DFT results

| Formula | Symmetry | lab value | Method | Result |
|---|---|---|---|---|
| NaCrSi₃O₈ | Pc | - | PBE+U | ΔHf -2.9 eV per atom |
| yttrium tantalate | P4̄m2 | YTaO4 (phase not stated): optical gap 5.1 eV (undoped, absorption and luminescence spectra) | GW (G0W0 from PBE) | calculated band-gap energy 3.8 eV |